- orthorhombic VNi2 (space group Cmcm): PBEsol+SOC magnetic moment 0.17 μB/atom
- θ-manganese mononitride (space group I4/mmm), under biaxial strain of +2.4% in the (001) plane: optPBE-vdW magnetic moment 0.00 μB/atom
- monoclinic Cs2PuBr5Cl (space group Cm): TM magnetic moment 0.44 μB/atom
- orthorhombic MnAlF5 (space group Immm): WC magnetic moment 0.71 μB/atom
- rhombohedral YFeO3 (yttrium orthoferrite) (space group R-3c), constrained to the LaFeO3 lattice: vdW-DF-C09 magnetic moment 0.80 μB/atom
- VCu3 (space group Pm-3m): GGA-PBEsol magnetic moment 0.74 μB/atom
- TiFeNiAl (space group F-43m), +4.5% biaxial strain in the (001) plane: WC magnetic moment 0.12 μB/atom
- tetragonal V3O4 (space group I4/mmm), constrained to the Ti3O4 lattice: r²SCAN (remark: doubtful: the cells may be in different spin or electronic states, so their differences needn't come from the stated change) magnetic moment 0.97 μB/atom
- trigonal WV3S6Te2 (space group P3m1): rVV10 magnetic moment 0.21 μB/atom
- trigonal EuInAlGe2 (space group P3m1): rVV10+U+SOC magnetic moment 1.39 μB/atom
- tetragonal Rh6CuNiAl4 (space group I4/mmm): DFT-LDA magnetic moment 0.13 μB/atom
- trigonal V3PtS3Se5 (space group P3m1): r2SCAN+rVV10 magnetic moment 0.26 μB/atom